Calculated properties

La<sub>3</sub>Os (No. 62), r2SCAN-optimized geometry with lattice parameters c < a < b | HSE06 + Boltzmann transport with a constant mean free path (remark: the same calculation in r2SCAN missed its lab check) | initial slope dρ_H/dB of the ordinary Hall resistivity for B ∥ a at 295 K (negative if electron-like): -0.666 ×10⁻¹⁰ m³/C | ordinary R<sub>H</sub> at 295 K (H ∥ b, low-field limit, negative if electron-like): -6.64 ×10⁻¹⁰ m³/C | R<sub>H</sub> (ordinary, B → 0, B ∥ c, T = 295 K, negative if electron-like): -0.686 ×10⁻¹⁰ m³/C | ordinary R<sub>H</sub> at 295 K (low-field limit, directional average, negative if electron-like): -2.67 ×10⁻¹⁰ m³/C
hcp Cd, cell and coordinates from the r²SCAN meta-GGA | r2SCAN + spin-orbit coupling + Boltzmann transport with a constant mean free path (remark: the same calculation in r2SCAN missed its lab check; the mean Hall coefficient's sign depends on the scattering that is assumed) | initial slope dρ_H/dB of the ordinary Hall resistivity for B ∥ a at 295 K (negative if electron-like): -0.106 ×10⁻¹⁰ m³/C | R<sub>H</sub> (ordinary, B → 0, B ∥ c, T = 295 K, negative if electron-like): 4.69 ×10⁻¹⁰ m³/C | ordinary R<sub>H</sub> at 295 K (low-field limit, directional average, negative if electron-like): 1.49 ×10⁻¹⁰ m³/C
BaPdGe<sub>3</sub> (No. 107), cell and coordinates from the r²SCAN meta-GGA | r2SCAN + spin-orbit coupling + Boltzmann transport with a constant relaxation time (remark: the same calculation in r2SCAN missed its lab check on Hall coefficients for a constant mean free path; the mean Hall coefficient's sign depends on the scattering that is assumed) | initial slope dρ_H/dB of the ordinary Hall resistivity for B ∥ a at 295 K (negative if electron-like): 2.13 ×10⁻¹⁰ m³/C | R<sub>H</sub> (ordinary, B → 0, B ∥ c, T = 295 K, negative if electron-like): 2.98 ×10⁻¹⁰ m³/C | ordinary R<sub>H</sub> at 295 K (low-field limit, directional average, negative if electron-like): 2.42 ×10⁻¹⁰ m³/C
T′-La<sub>2</sub>PdO<sub>4</sub> (No. 139), cell and coordinates from the r²SCAN meta-GGA | PBEsol + Boltzmann transport with a constant relaxation time (remark: the same calculation in r2SCAN missed its lab check on Hall coefficients for a constant mean free path; it has a gap, or nearly one, in some functional, so may be no metal; the mean Hall coefficient's sign depends on the scattering that is assumed; may not be converged; so anisotropic that a polycrystal's value can lie far from the mean; numerically unsure, as it hardly conducts in one direction) | initial slope dρ_H/dB of the ordinary Hall resistivity for B ∥ a at 295 K (negative if electron-like): 1.82 ×10⁻¹⁰ m³/C | R<sub>H</sub> (ordinary, B → 0, B ∥ c, T = 295 K, negative if electron-like): -16.0 ×10⁻¹⁰ m³/C | ordinary R<sub>H</sub> at 295 K (low-field limit, directional average, negative if electron-like): -4.13 ×10⁻¹⁰ m³/C
YRe2 (P63/mmc), r2SCAN structure | PBEsol + Boltzmann transport with a constant mean free path (remark: the same calculation in r2SCAN missed its lab check; the mean Hall coefficient's sign depends on the scattering that is assumed) | initial slope dρ_H/dB of the ordinary Hall resistivity for B ∥ a at 295 K (negative if electron-like): -2.26 ×10⁻¹⁰ m³/C | R<sub>H</sub> (ordinary, B → 0, B ∥ c, T = 295 K, negative if electron-like): 0.366 ×10⁻¹⁰ m³/C | ordinary R<sub>H</sub> at 295 K (low-field limit, directional average, negative if electron-like): -1.38 ×10⁻¹⁰ m³/C
HfMoSi (No. 62), at the r2SCAN equilibrium geometry, lattice constants ordered b < a < c | HSE06 + Boltzmann transport with a constant mean free path (remark: the same calculation in r2SCAN missed its lab check; a component's sign depends on the scattering that is assumed) | initial slope dρ_H/dB of the ordinary Hall resistivity for B ∥ a at 295 K (negative if electron-like): 3.26 ×10⁻¹⁰ m³/C | ordinary R<sub>H</sub> at 295 K (H ∥ b, low-field limit, negative if electron-like): -4.49 ×10⁻¹⁰ m³/C | R<sub>H</sub> (ordinary, B → 0, B ∥ c, T = 295 K, negative if electron-like): 7.12 ×10⁻¹⁰ m³/C | ordinary R<sub>H</sub> at 295 K (low-field limit, directional average, negative if electron-like): 1.97 ×10⁻¹⁰ m³/C
Ba<sub>7</sub>Al<sub>4</sub>Ge<sub>9</sub> (No. 42), r2SCAN-optimized geometry with lattice parameters c < a < b | LAK + Boltzmann transport with a constant mean free path (remark: the same calculation in r2SCAN missed its lab check; so anisotropic that a polycrystal's value can lie far from the mean) | initial slope dρ_H/dB of the ordinary Hall resistivity for B ∥ a at 295 K (negative if electron-like): 9.86 ×10⁻¹⁰ m³/C | ordinary R<sub>H</sub> at 295 K (H ∥ b, low-field limit, negative if electron-like): 3.27 ×10⁻¹⁰ m³/C | R<sub>H</sub> (ordinary, B → 0, B ∥ c, T = 295 K, negative if electron-like): -49.4 ×10⁻¹⁰ m³/C | ordinary R<sub>H</sub> at 295 K (low-field limit, directional average, negative if electron-like): -12.1 ×10⁻¹⁰ m³/C
HfCd (No. 129), cell and coordinates from the r²SCAN meta-GGA | HSE06 + Boltzmann transport with a constant relaxation time (remark: the same calculation in r2SCAN missed its lab check on Hall coefficients for a constant mean free path; a component's sign depends on the scattering that is assumed) | initial slope dρ_H/dB of the ordinary Hall resistivity for B ∥ a at 295 K (negative if electron-like): 5.66 ×10⁻¹⁰ m³/C | R<sub>H</sub> (ordinary, B → 0, B ∥ c, T = 295 K, negative if electron-like): 0.229 ×10⁻¹⁰ m³/C | ordinary R<sub>H</sub> at 295 K (low-field limit, directional average, negative if electron-like): 3.85 ×10⁻¹⁰ m³/C
Al<sub>5</sub>Mo (No. 167), cell and coordinates from the r²SCAN meta-GGA | LAK + Boltzmann transport with a constant mean free path (remark: the same calculation in r2SCAN missed its lab check) | initial slope dρ_H/dB of the ordinary Hall resistivity for B ∥ a at 295 K (negative if electron-like): -3.98 ×10⁻¹⁰ m³/C | R<sub>H</sub> (ordinary, B → 0, B ∥ c, T = 295 K, negative if electron-like): -3.57 ×10⁻¹⁰ m³/C | ordinary R<sub>H</sub> at 295 K (low-field limit, directional average, negative if electron-like): -3.84 ×10⁻¹⁰ m³/C
CaBe2Ge2 (P4/nmm), r2SCAN structure | HSE06 + Boltzmann transport with a constant mean free path (remark: the same calculation in r2SCAN missed its lab check; so anisotropic that a polycrystal's value can lie far from the mean) | initial slope dρ_H/dB of the ordinary Hall resistivity for B ∥ a at 295 K (negative if electron-like): 6.46 ×10⁻¹⁰ m³/C | R<sub>H</sub> (ordinary, B → 0, B ∥ c, T = 295 K, negative if electron-like): 2.12 ×10⁻¹⁰ m³/C | ordinary R<sub>H</sub> at 295 K (low-field limit, directional average, negative if electron-like): 5.01 ×10⁻¹⁰ m³/C
PdGa<sub>5</sub> (No. 140), cell and coordinates from the r²SCAN meta-GGA | r2SCAN + Boltzmann transport with a constant relaxation time (remark: this method missed its lab check on Hall coefficients for a constant mean free path; so anisotropic that a polycrystal's value can lie far from the mean) | initial slope dρ_H/dB of the ordinary Hall resistivity for B ∥ a at 295 K (negative if electron-like): 4.63 ×10⁻¹⁰ m³/C | R<sub>H</sub> (ordinary, B → 0, B ∥ c, T = 295 K, negative if electron-like): 5.13 ×10⁻¹⁰ m³/C | ordinary R<sub>H</sub> at 295 K (low-field limit, directional average, negative if electron-like): 4.80 ×10⁻¹⁰ m³/C
Ba2Mg3Si4 (C2/m), r2SCAN structure, axes b < a < c | PBEsol + Boltzmann transport with a constant mean free path (remark: the same calculation in r2SCAN missed its lab check; a component's sign depends on the scattering that is assumed) | ordinary R<sub>H</sub> at 295 K (low-field limit, directional average, negative if electron-like): 4.77 ×10⁻¹⁰ m³/C
B2 PdCu (Pm-3m) | r2SCAN + Boltzmann transport with electron-phonon scattering (remark: this method missed its lab check on Hall coefficients for a constant mean free path; the functionals disagree on the Hall coefficient's sign) | initial slope dρ_H/dB of the ordinary Hall resistivity at 295 K (negative if electron-like): -0.432 ×10⁻¹⁰ m³/C | phonon-limited μ<sub>H</sub>(295 K): 11 cm²/(V s)
CsCl-type LaZn, cell and coordinates from the r²SCAN meta-GGA | HSE06 + Boltzmann transport with a constant mean free path (remark: the same calculation in r2SCAN missed its lab check; the lattice has imaginary phonons at 295 K in one or more functionals) | initial slope dρ_H/dB of the ordinary Hall resistivity at 295 K (negative if electron-like): -1.33 ×10⁻¹⁰ m³/C
BaPtSn<sub>3</sub> (No. 107), cell and coordinates from the r²SCAN meta-GGA | r2SCAN + Boltzmann transport with a constant relaxation time (remark: this method missed its lab check on Hall coefficients for a constant mean free path) | initial slope dρ_H/dB of the ordinary Hall resistivity for B ∥ a at 295 K (negative if electron-like): 3.89 ×10⁻¹⁰ m³/C | R<sub>H</sub> (ordinary, B → 0, B ∥ c, T = 295 K, negative if electron-like): 7.39 ×10⁻¹⁰ m³/C | ordinary R<sub>H</sub> at 295 K (low-field limit, directional average, negative if electron-like): 5.06 ×10⁻¹⁰ m³/C
CsCl-type RuGa | r2SCAN + Boltzmann transport with electron-phonon scattering (remark: this method missed its lab check on Hall coefficients for a constant mean free path) | initial slope dρ_H/dB of the ordinary Hall resistivity at 295 K (negative if electron-like): 1.50 ×10⁻¹⁰ m³/C | phonon-limited μ<sub>H</sub>(295 K): 15 cm²/(V s)
CrB-type YGe, r2SCAN-optimized geometry with lattice parameters c < a < b | r2SCAN + spin-orbit coupling + Boltzmann transport with a constant relaxation time (remark: the same calculation in r2SCAN missed its lab check on Hall coefficients for a constant mean free path; a component's sign depends on the scattering that is assumed; so anisotropic that a polycrystal's value can lie far from the mean) | initial slope dρ_H/dB of the ordinary Hall resistivity for B ∥ a at 295 K (negative if electron-like): -0.112 ×10⁻¹⁰ m³/C | ordinary R<sub>H</sub> at 295 K (H ∥ b, low-field limit, negative if electron-like): 6.61 ×10⁻¹⁰ m³/C | R<sub>H</sub> (ordinary, B → 0, B ∥ c, T = 295 K, negative if electron-like): 8.53 ×10⁻¹⁰ m³/C | ordinary R<sub>H</sub> at 295 K (low-field limit, directional average, negative if electron-like): 5.01 ×10⁻¹⁰ m³/C
NbRhSi (No. 62), at the r2SCAN equilibrium geometry, lattice constants ordered b < a < c | HSE06 + Boltzmann transport with a constant relaxation time (remark: the same calculation in r2SCAN missed its lab check on Hall coefficients for a constant mean free path; the mean Hall coefficient's sign depends on the scattering that is assumed) | initial slope dρ_H/dB of the ordinary Hall resistivity for B ∥ a at 295 K (negative if electron-like): -7.81 ×10⁻¹⁰ m³/C | ordinary R<sub>H</sub> at 295 K (H ∥ b, low-field limit, negative if electron-like): -2.44 ×10⁻¹⁰ m³/C | R<sub>H</sub> (ordinary, B → 0, B ∥ c, T = 295 K, negative if electron-like): -24.4 ×10⁻¹⁰ m³/C | ordinary R<sub>H</sub> at 295 K (low-field limit, directional average, negative if electron-like): -11.6 ×10⁻¹⁰ m³/C
L12 Pt3Zn (Pm-3m), r2SCAN structure | r2SCAN + Boltzmann transport with a constant mean free path (remark: this method missed its lab check) | initial slope dρ_H/dB of the ordinary Hall resistivity at 295 K (negative if electron-like): 0.614 ×10⁻¹⁰ m³/C
La<sub>2</sub>Rh<sub>3</sub>Si<sub>5</sub> (No. 72), r2SCAN-optimized geometry with lattice parameters c < a < b | r2SCAN + spin-orbit coupling + Boltzmann transport with a constant relaxation time (remark: the same calculation in r2SCAN missed its lab check on Hall coefficients for a constant mean free path) | initial slope dρ_H/dB of the ordinary Hall resistivity for B ∥ a at 295 K (negative if electron-like): -1.05 ×10⁻¹⁰ m³/C | ordinary R<sub>H</sub> at 295 K (H ∥ b, low-field limit, negative if electron-like): -3.60 ×10⁻¹⁰ m³/C | R<sub>H</sub> (ordinary, B → 0, B ∥ c, T = 295 K, negative if electron-like): -0.616 ×10⁻¹⁰ m³/C | ordinary R<sub>H</sub> at 295 K (low-field limit, directional average, negative if electron-like): -1.76 ×10⁻¹⁰ m³/C
LiRh<sub>2</sub>Ge (No. 225), cell and coordinates from the r²SCAN meta-GGA | PBEsol + Boltzmann transport with a constant mean free path (remark: the same calculation in r2SCAN missed its lab check) | initial slope dρ_H/dB of the ordinary Hall resistivity at 295 K (negative if electron-like): 3.00 ×10⁻¹⁰ m³/C
La<sub>2</sub>Te<sub>5</sub> (No. 63), DFT-r2SCAN optimised structure, a<sub>0</sub> < c<sub>0</sub> < b<sub>0</sub> | LAK + Boltzmann transport with a constant mean free path (remark: the same calculation in r2SCAN missed its lab check; without dispersion, so weakly bound layers or chains may lie too far apart; the mean Hall coefficient's sign depends on the scattering that is assumed; may not be converged; so anisotropic that a polycrystal's value can lie far from the mean; numerically unsure, as it hardly conducts in one direction) | initial slope dρ_H/dB of the ordinary Hall resistivity for B ∥ a at 295 K (negative if electron-like): 28.6 ×10⁻¹⁰ m³/C | ordinary R<sub>H</sub> at 295 K (H ∥ b, low-field limit, negative if electron-like): 0.121 ×10⁻¹⁰ m³/C | R<sub>H</sub> (ordinary, B → 0, B ∥ c, T = 295 K, negative if electron-like): -8.52 ×10⁻¹⁰ m³/C | ordinary R<sub>H</sub> at 295 K (low-field limit, directional average, negative if electron-like): 6.72 ×10⁻¹⁰ m³/C
beta-IrSn<sub>4</sub>, cell and coordinates from the r²SCAN meta-GGA | LAK + Boltzmann transport with a constant mean free path (remark: the same calculation in r2SCAN missed its lab check) | initial slope dρ_H/dB of the ordinary Hall resistivity for B ∥ a at 295 K (negative if electron-like): 5.13 ×10⁻¹⁰ m³/C | R<sub>H</sub> (ordinary, B → 0, B ∥ c, T = 295 K, negative if electron-like): 2.82 ×10⁻¹⁰ m³/C | ordinary R<sub>H</sub> at 295 K (low-field limit, directional average, negative if electron-like): 4.36 ×10⁻¹⁰ m³/C
SrSn (No. 63), r2SCAN-optimized geometry with lattice parameters c < a < b | r2SCAN + Boltzmann transport with a constant relaxation time (remark: this method missed its lab check on Hall coefficients for a constant mean free path; the mean Hall coefficient's sign depends on the scattering that is assumed; so anisotropic that a polycrystal's value can lie far from the mean) | initial slope dρ_H/dB of the ordinary Hall resistivity for B ∥ a at 295 K (negative if electron-like): -9.23 ×10⁻¹⁰ m³/C | ordinary R<sub>H</sub> at 295 K (H ∥ b, low-field limit, negative if electron-like): 14.4 ×10⁻¹⁰ m³/C | R<sub>H</sub> (ordinary, B → 0, B ∥ c, T = 295 K, negative if electron-like): 2.14 ×10⁻¹⁰ m³/C | ordinary R<sub>H</sub> at 295 K (low-field limit, directional average, negative if electron-like): 2.44 ×10⁻¹⁰ m³/C